First-principles data

Formula	Space group	Functional	Result
Au5Pd2Li	No. 139	r²SCAN	ρ × λ (worst axis) 13.3 ×10⁻¹⁶ Ω m²
AlZn6AgBa2	No. 12	r²SCAN	ρ × λ (worst axis) 38.6 ×10⁻¹⁶ Ω m²
ScTaNbO6	P42nm	r²SCAN	nearest-neighbour bond length d(Ta–O) 1.96 Å; nearest-neighbour bond length d(Nb–O) 2.01 Å; nearest-neighbour bond length d(Sc–O) 2.07 Å
C2H2Cl2Cu2N3	No. 52	r2SCAN+rVV10	average partial charge on copper by Bader partitioning 0.87 e; average partial charge on carbon by Bader partitioning 1.08 e; average partial charge on nitrogen by Bader partitioning -0.99 e; average partial charge on hydrogen by Bader partitioning 0.15 e; average partial charge on chlorine by Bader partitioning -0.62 e
Zn2PtPd6	No. 136	r²SCAN	partial DOS of Pd 4d states at E_F per eV and Pd atom 1.00; partial DOS of Pt 5d states at E_F per eV and Pt atom 1.28; partial DOS of Zn 3d states at E_F per eV and Zn atom 0.007
C18H6Mn3O12	No. 14	r2SCAN+rVV10	mean atomic volume 9.8 Å³/atom
NbDyEu2O6	No. 87	r²SCAN	local magnetic moment on Eu excluding the Dy 4f moments 6.73 μB; local magnetic moment on Nb excluding the Dy 4f moments 0.07 μB
Ag3BS3	C2/c	r²SCAN	energy separation between the two highest valence bands 0.00 eV